r2SCAN run on Er₃B₅O₁₂ (Pmna) finished: cell volume per atom = 9.1 A^3/atom
r2SCAN run on HfTa₃C₂ (P3̄m1) finished: signed spin polarisation of the current (majority +, minority −) = 0.00 %, minimum plasma energy ħω_p over all directions = 2.83 eV, intraband plasma frequency maximised over crystal directions = 3.38 eV, resistivity–mean free path product = 22.3 10⁻¹⁶ Ω m², ρλ figure of merit along the optimum axis = 17.9 10⁻¹⁶ Ω m², ρ × λ (worst-case axis) = 25.4 10⁻¹⁶ Ω m²
r2SCAN run on Na₃Ba₂Cu₂ (Cmmm) finished: electrical resistivity of a square nanowire 8 nm wide at room temperature (r2SCAN, with any SOC correction) = 54.0 μΩ-cm, electron transport relaxation time τtr at room temperature (Drude model, r2SCAN, incl. any SOC correction) = 12.8 fs, electrical resistivity due to phonon scattering at 77 K in the Ziman approximation, using r2SCAN with any correction for spin-orbit interaction = 9.82 μΩ-cm, Drude plasma energy at the r2SCAN level, with any correction for the spin-orbit interaction = 2.94 eV, (1/ρ)(dρ/dT) of the phonon-limited resistivity at room temperature in r2SCAN with any SOC correction = 0.341 % per K, maximum-to-minimum directional resistivity ratio = 1.29
AMSET without the carriers' screening of phonons (r2SCAN's bands fitted to HSE06's, with spin-orbit coupling) run on CdBe₄Te₅ (I4̄m2) finished: AMSET-calculated electron mobility μe at 900 K = 21 cm²/Vs, maximum n-type power factor at 900 K (AMSET) = 24.4 μW/(cm K²), Seebeck coefficient calculated with AMSET at 900 K and an electron concentration of 10¹⁹ cm⁻³ = -448 μV/K, maximum n-type thermoelectric figure of merit at 900 K for an assumed κL = 1.05, μe (AMSET, 900 K, second-best axis) = 29 cm²/Vs, electron POP scattering rate at 900 K (undoped crystal) = 125.6 per ps
r2SCAN, for the best-conducting or the mean polarisation run on Ba2Au7In12 (P-6) finished: energy of the first plasmon for the polarisation of highest conductivity or averaged over polarisations = 10.73 eV
r2SCAN run on Ba₂AlGe₂ (P4₂/mmc) finished: calculated band gap Eg = 0.00 eV
Ziman's formula (on r2SCAN's electron-phonon coupling, with PBEsol's spin-orbit correction) run on AgSn4Se5 (I4/m) finished: (1/ρ)(dρ/dT) of the phonon-limited resistivity at room temperature in r2SCAN with any SOC correction = 0.341 % per K
r2SCAN run on InGa7N8 (Cm) finished: cell volume per atom = 11.9 A^3/atom